Computed values

HSE06, with r2SCAN's spin-orbit correction gives Li₂Cd(CN₂)₂ (P3̄m1, #164) (wavelength: 277, thickness: 2000, diameter: 50, bias: 3, gap: HSE06, bands: semilocal) a computed photodiode band gap of 4.24 eV. HSE06, with r2SCAN's spin-orbit correction predicts that HgZn₂S₃ (Imm2, #44) (wavelength: 405, thickness: 500, diameter: 20, bias: 1.2, gap: HSE06, bands: semilocal) has a computed photodiode band gap of 2.00 eV. HSE06, with r2SCAN's spin-orbit correction predicts that BeAl₂GeN₄ (Pmn2₁, #31) (wavelength: 193, thickness: 2000, diameter: 80, bias: 5, gap: HSE06, bands: semilocal) has a computed photodiode band gap of 5.23 eV. HSE06, with r2SCAN's spin-orbit correction predicts that fischesserite Ag₃AuSe₂ has a computed photodiode band gap of 0.84 eV. HSE06, with r2SCAN's spin-orbit correction gives yttrium oxysulfide (P6₃/mmc, #194) (wavelength: 266, thickness: 1000, diameter: 30, bias: 2, gap: HSE06, bands: semilocal) a computed photodiode band gap of 3.92 eV. HSE06, with r2SCAN's spin-orbit correction gives In₂AsP (P4̄m2, #115) (wavelength: 850, thickness: 1500, diameter: 30, bias: 3, gap: HSE06, bands: hse06) a computed photodiode band gap of 0.82 eV. HSE06, with r2SCAN's spin-orbit correction gives K₃Na₃Sc₂In₄O₁₂ (P3̄m1, #164) a computed photodiode band gap of 3.83 eV. HSE06, with r2SCAN's spin-orbit correction gives AlGe₈As (R3m, #160) (wavelength: 940, thickness: 800, diameter: 10, bias: 2.8, gap: HSE06, bands: hse06) a computed photodiode band gap of 0.65 eV. HSE06, with r2SCAN's spin-orbit correction gives Ba₃Zr₂O₇ (I4/mmm, #139) (wavelength: 193, thickness: 2000, diameter: 80, bias: 5, gap: HSE06, bands: semilocal) a computed photodiode band gap of 4.71 eV. HSE06, with r2SCAN's spin-orbit correction and a shift set by hand predicts that InGeAsS (P3m1, #156) (wavelength: 580, thickness: 500, diameter: 5, bias: 0, gap: HSE06, bands: semilocal, shift: 0.1) (remark: with an input set by hand) has a computed photodiode band gap of 1.22 eV. HSE06, with r2SCAN's spin-orbit correction gives MgZnGe₂As₄ (I4̄, #82) (wavelength: 670, thickness: 2500, diameter: 30, bias: 5, gap: HSE06, bands: semilocal) a computed photodiode band gap of 1.09 eV. HSE06, with r2SCAN's spin-orbit correction predicts that CdGa₂GeAs₄ (Pmn2₁, #31) (wavelength: 850, thickness: 800, diameter: 10, bias: 2.8, gap: HSE06, bands: hse06) has a computed photodiode band gap of 0.88 eV. HSE06, with r2SCAN's spin-orbit correction gives HfMo2O8 (P-31c) a computed photodiode band gap of 4.60 eV. HSE06, with r2SCAN's spin-orbit correction predicts that Mg₅ZnSn₆Sb₁₂ (I4̄, #82) (wavelength: 850, thickness: 1000, diameter: 20, bias: 1, gap: HSE06, bands: hse06) has a computed photodiode band gap of 0.65 eV. HSE06, with r2SCAN's spin-orbit correction predicts that Th₅SnO₁₂ (Pca2₁, #29) (wavelength: 248, thickness: 2000, diameter: 80, bias: 5, gap: HSE06, bands: semilocal) has a computed photodiode band gap of 4.04 eV. HSE06, without spin-orbit coupling gives KCaH₃ (Pnma, #62) (wavelength: 193, thickness: 2000, diameter: 80, bias: 5, gap: HSE06, bands: semilocal) a computed photodiode band gap of 4.52 eV. HSE06, with r2SCAN's spin-orbit correction gives In₇Sb₃Te₆ (C2, #5) (wavelength: 850, thickness: 800, diameter: 10, bias: 2.8, gap: HSE06, bands: hse06) a computed photodiode band gap of 0.83 eV. HSE06, with r2SCAN's spin-orbit correction gives Hg₃CdBr₈ (R3̄m, #166) (wavelength: 355, thickness: 2000, diameter: 50, bias: 3, gap: HSE06, bands: semilocal) a computed photodiode band gap of 2.72 eV. HSE06, with r2SCAN's spin-orbit correction gives TlAl2As3 (Cmc21) (wavelength: 630, thickness: 600, diameter: 10, bias: 0.5, gap: HSE06, bands: semilocal) a computed photodiode band gap of 1.36 eV. HSE06, with r2SCAN's spin-orbit correction predicts that OsAs2P2 (P21/c) (wavelength: 980, thickness: 1000, diameter: 20, bias: 1, gap: HSE06, bands: hse06) has a computed photodiode band gap of 0.77 eV. HSE06, without spin-orbit coupling predicts that Al₃₂O₄₇ (C2, #5) (wavelength: 193, thickness: 2000, diameter: 50, bias: 3, gap: HSE06, bands: semilocal) has a computed photodiode band gap of 5.33 eV. HSE06, with r2SCAN's spin-orbit correction predicts that mercury(II) bromide iodide (Cmc2₁, #36) (wavelength: 355, thickness: 2000, diameter: 50, bias: 3, gap: HSE06, bands: semilocal) has a computed photodiode band gap of 2.64 eV. HSE06, with r2SCAN's spin-orbit correction predicts that MgCdGe₂As₄ (I4̄, #82) (wavelength: 670, thickness: 2500, diameter: 30, bias: 5, gap: HSE06, bands: semilocal) has a computed photodiode band gap of 1.06 eV. HSE06, with r2SCAN's spin-orbit correction predicts that hexagonal barium aluminate (P6₃, #173) (wavelength: 160, thickness: 2000, diameter: 50, bias: 3, gap: HSE06, bands: semilocal) has a computed photodiode band gap of 5.80 eV.